Compound, Space group, Case, Theory, Remark, Result
Rh5CuAl4, "P4/mmm, tetragonal", "(110) facet, thickness t = 4.2 Å", HISS, -, DOS within ~0.2 eV of E_F 0.358 states/eV per atom
MgIn6Sn2, "P-3m1, trigonal", "(10-10) facet, thickness t = 9.0 Å", mTASK, doubtful, DOS within ~0.2 eV of E_F 0.276 states/eV per atom
Cu2Al2Se3Te, C2, -, DFT (LDA), doubtful: it includes the strain energy of another functional's geometry, heat of formation -0.53 eV/atom
Ag3Sn, "Pm-3m, cubic", "Li substituting for Ag, 1 out of 24", DFT-PBEsol, doubtful, DOS within ~0.4 eV of E_F 0.285 states/eV per atom
MgLa2Zn, P4/mmm, -, r²SCAN+SOC, -, DOS within ~0.2 eV of E_F 0.884 states/eV per atom; average electron speed at the Fermi level 3.162 10⁵ m/s
Zr3ScCo8Al4, "Pm-3m, cubic", -, DFT-r2SCAN, -, bulk modulus B 149 GPa
Co3PtPd, "R3m, rhombohedral", "(11-20) facet, thickness t = 6.6 Å", optPBE-vdW, -, work function 4.87 eV
TiMo8, "I4/mmm, tetragonal", "(100) facet, thickness t = 9.4 Å", DFT-r2SCAN, -, DOS within ~0.2 eV of E_F 0.738 states/eV per atom
CuAlTe2, -, "neutral Cu vacancy in a sheet, 36-atom supercell, referenced to the pure elements", PET-OMat-S (machine-learned potential), -, defect formation enthalpy ΔH_f 0.10 eV
Pt9CuSn2, "P4/mmm, tetragonal", "Ga substituting for Pt (site 4 of 4), 1 out of 18", DFT-r2SCAN, -, lattice parameter along the a axis 3.959 Å; length of lattice vector c 12.02 Å; average distance from the impurity site to the 12 nearest atoms 2.787 Å; ΔV/V (per-atom volumes) 0.138 %
LaSb, P4/mmm, "(110) surface, 14.6 Å film", MGGAC, doubtful, DOS within ~0.2 eV of E_F 0.396 states/eV per atom
Y3Pt2Ga4, "C2/m, monoclinic", -, PET-OMat-S (machine-learned potential), -, mean atomic volume 20.3 A^3/atom
In6P2As3Sb, "C2, monoclinic", "neutral As vacancy (site 2 of 3), 36-atom supercell, referenced to the pure elements", DFT (LDA), doubtful: it includes the strain energy of another functional's geometry, defect formation enthalpy ΔH_f 2.61 eV
Ru2PN3, "Pm, monoclinic", -, DFT-r2SCAN, -, density 7.324 g/cc; nearest-neighbor distance averaged over all atoms 1.680 Å; lattice parameter along the a axis 4.298 Å; b lattice parameter 2.779 Å; length of lattice vector c 5.227 Å; lattice parameter β (conventional cell) 92.53 degrees
Tl2CN2, P-1, "neutral N-on-C antisite (site 2 of 2), 30-atom cell", DFT-HSE06, -, calculated largest E_g near the Fermi energy 2.135 eV; calculated electronic gap between occupied and empty levels 0.000 eV
MgZrPd2, -, "(110) film, about 9 Å thick, with Ga for the outermost Mg", DFT-r2SCAN, -, work function 3.95 eV